| compound | space group | theory | heat of formation [eV/atom] |
|---|---|---|---|
| monoclinic AgLa<sub>3</sub>O<sub>6</sub> | #10 | r2SCAN | -2.88 |
| tetragonal Y<sub>2</sub>LiI<sub>3</sub> | #139 | r2SCAN+rVV10 | -1.13 |
| monoclinic ordered In<sub>0.5</sub>Ga<sub>2.5</sub>O<sub>4</sub>F | #12 | rev-vdW-DF2 | -2.01 |
| monoclinic HfCr<sub>7</sub>Al<sub>7</sub>TlSb<sub>8</sub>O<sub>48</sub> | #5 | r2SCAN+U | -2.24 |